DFT results

Crystal & System & Method & Remark & IR band intensity per simulation cell (electric field along the surface normal) [km/mol] \\
\hline
OH-terminated α-cristobalite SiO$_{2}$(101) with 4.9 single Si-OH groups per nm² & band of the bend of OH bonded to Si (the higher in wavenumber of 2 such; one mode per cell) at the reacting site after the step Zn-O-H* + Hf(NMe2)4 → Zn-O-Hf(NMe2)3* + HNMe2 (earlier: ZnMe2 binds at O-H and loses Me as CH4, then H2O replaces the grafted group's Me with OH, releasing CH4), lateral cell size 1.6 nm² & r2SCAN+rVV10 & not checked against measurements; the product may have lower forms & 26 \\